crystal & space group & functional & volume per atom [A^3/atom] \\
\hline
Ba2Pd6BiP & Pmmn & DFT-r2SCAN & 22.6 \\
YbAl$_{3}$CmO$_{7}$ & Cmm2 & DFT-r2SCAN & 12.8 \\
K2MgVBr6 & P21/c & r²SCAN+U+rVV10 & 27.9 \\
La$_{8}$PdIn$_{2}$ & Immm & DFT-r2SCAN & 32.0 \\
NaSr$_{3}$Mg$_{8}$ & R3m & DFT-r2SCAN & 30.6 \\
YFe$_{6}$Ga$_{6}$ & Immm & DFT-r2SCAN & 14.2 \\
Sr$_{2}$Au$_{3}$Al$_{4}$Sn & P-4m2 & DFT-r2SCAN & 21.9 \\
Y$_{3}$Pd$_{12}$Bi & P4/mmm & DFT-r2SCAN & 17.2 \\